Calculated properties

| Formula | System | Theory | Remark | Defect-induced gain in Bader electrons of the electrode | Q_Bader(C) [e] | Nearest-neighbour distance of the C atom (C–Zr) [Å] |
|---|---|---|---|---|---|---|
| C on O's site in a stack of orthorhombic Hf0.5Zr0.5O2 between TiN(111) electrodes with 5.6 more O per nm² | 6.7 Å from the electrode's outer plane at interface 1, in the orthorhombic Hf0.5Zr0.5O2, at a site bonded to 2 Hf + 1 Zr, 6.3×10¹³ per cm² | r²SCAN | one site in one model | -0.78 | -1.81 | 2.07 |